Computed values

Task: estimate the r²SCAN result for B2 TiAu [Pm-3m].
Answer: net magnetic moment μ 0.55 μB/atom

Q: What does r²SCAN give for Hf2SiN4 [Fd-3m] (+3% biaxial strain in the (111) plane, other dimensions held)?
A: The strain energy Es is 36.82 meV per atom and the avg. in-plane stress (+ = tension) is 16.34 GPa.

Q: What does HSE give for ordered SrZr0.5Ti0.5O3 [P4/mcc] (+3% biaxial strain in the (001) plane)?
A: The computed energy band gap is 3.94 eV.

Task: estimate the GGA-PBEsol result for the hafnium rhodium germanide HfRhGe [P-62m] (-1% biaxial strain in the (0001) plane).
Answer: D(E) averaged from about 0.2 eV below to about 0.2 eV above EF 0.591 states/eV per atom, strain energy Es 2.402 meV per atom and avg. in-plane stress (+ = tension) -2.691 GPa